With DFT-PBEsol, we obtain for the (0 1 0) ordered Rb0.2Na0.8I surface [C2/m, no. 12] (film thickness 4.6 Å) a surface energy σ of 0.16 J m⁻². With DFT (r2SCAN), we obtain for the (0001) surface of Ni3Sn [P63/mmc] (6.3 Å film) a surface energy σ of 1.57 J m⁻².